{"formula": "Ba2NpVO6", "sg": "Fm-3m", "xc": "r2SCAN meta-GGA", "effective density of valence states at 300 K [per cm³]": 4e+20, "distance to the next valence band of its spin [eV]": 0.00, "distance to the valence top of the other spin [eV]": 0.16}
{"formula": "Rh5Zn2Sn", "sg": "I4/mmm", "xc": "r2SCAN meta-GGA", "field gradient Vzz (Zn) [×10²¹ V/m²]": -0.27, "field gradient's asymmetry (Zn)": 0.00, "quadrupole coupling size (Zn) [MHz]": 0.805, "highest NQR line (Zn) [MHz]": 0.242, "field gradient Vzz (Sn) [×10²¹ V/m²]": -2.35, "field gradient's asymmetry (Sn)": 0.00}
{"formula": "orthorhombic Hf3IrN", "sg": "Cmcm", "xc": "r2SCAN meta-GGA", "states at the Fermi level [per eV per atom]": 0.38}
{"formula": "PtAg4Au3", "sg": "C2/m", "xc": "r2SCAN meta-GGA", "volume [Å³ per atom]": 17.0}
{"formula": "orthorhombic Ag2BaO3", "sg": "Pmmn", "xc": "r2SCAN meta-GGA", "colour CIELAB (L*)": 71, "colour CIELAB (a*)": -3, "colour CIELAB (b*)": 11, "colour CIELAB (C*)": 12}
{"formula": "monoclinic NbSe4Ti", "sg": "P2/m", "xc": "r²SCAN+rVV10", "field gradient Vzz (Ti) [×10²¹ V/m²]": -3.19, "field gradient's asymmetry (Ti)": 0.24, "quadrupole coupling size (Ti) [MHz]": 19.1, "highest NQR line (Ti) [MHz]": 4.06, "field gradient Vzz (Nb) [×10²¹ V/m²]": -6.47, "field gradient's asymmetry (Nb)": 0.16}
{"formula": "cubic Ir2Mg3Ti", "sg": "Fd-3m", "xc": "r2SCAN meta-GGA", "formation energy [eV per atom]": -0.59}
{"formula": "NbP4O12", "sg": "C2/c", "xc": "r2SCAN meta-GGA", "elastic constant (C44) [GPa]": 49.2, "elastic constant (C55) [GPa]": 42.7, "elastic constant (C66) [GPa]": 25.4, "elastic constant (C15) [GPa]": 44.6, "elastic constant (C25) [GPa]": -2.3, "elastic constant (C35) [GPa]": 5.2}
{"formula": "NiIn6", "sg": "P4/mmm", "xc": "r2SCAN meta-GGA", "colour CIELAB (L*)": 91, "colour CIELAB (a*)": 0.00, "colour CIELAB (b*)": -1, "colour CIELAB (C*)": 1}
{"formula": "tetragonal CoLaNP", "sg": "P4/nmm", "xc": "r2SCAN meta-GGA", "computed band gap [eV]": 0.00}
{"formula": "tetragonal CoMnP2Y", "sg": "I-4m2", "xc": "r2SCAN meta-GGA", "mean Bader basin volume (Y) [Å³]": 13.9, "mean Bader basin volume (Mn) [Å³]": 10.8, "mean Bader basin volume (Co) [Å³]": 11.4, "mean Bader basin volume (P) [Å³]": 16.7}
{"formula": "orthorhombic Na4Ra3Sb4", "sg": "Immm", "xc": "r²SCAN+rVV10", "mean Bader basin volume (Na) [Å³]": 10.4, "mean Bader basin volume (Ra) [Å³]": 35.9, "mean Bader basin volume (Sb) [Å³]": 56.6}
{"formula": "orthorhombic AlCCo2Y", "sg": "Cmcm", "xc": "r2SCAN meta-GGA", "plasma frequency [eV]": 3.21, "rms Fermi velocity [×10⁵ m/s]": 3.25, "resistivity times mean free path [×10⁻¹⁶ Ω m²]": 16.4, "lowest plasma frequency [eV]": 2.82, "highest plasma frequency [eV]": 3.68, "resistivity times mean free path along best axis [×10⁻¹⁶ Ω m²]": 12.6}
{"formula": "Zr4Ti2Zn3C3", "sg": "C2/c", "xc": "r2SCAN meta-GGA", "electrons per atom (filled shells, Zr 4d)": 3.1, "band centre from the Fermi level (filled shells, Zr 4d) [eV]": -2.27, "electrons per atom (filled shells, Ti 3d)": 2.8, "band centre from the Fermi level (filled shells, Ti 3d) [eV]": -1.97, "electrons per atom (filled shells, Zn 3d)": 9.9, "band centre from the Fermi level (filled shells, Zn 3d) [eV]": -6.98}
{"formula": "orthorhombic Co4Ga3Sc2", "sg": "Cmce", "xc": "r2SCAN meta-GGA", "field gradient Vzz (Sc) [×10²¹ V/m²]": 2.55, "field gradient's asymmetry (Sc)": 0.15, "quadrupole coupling size (Sc) [MHz]": 13.6, "highest NQR line (Sc) [MHz]": 2.90}
{"formula": "trigonal O12Se2Ta3Tl", "sg": "P-3m1", "xc": "r2SCAN meta-GGA", "volume [Å³ per atom]": 15.1}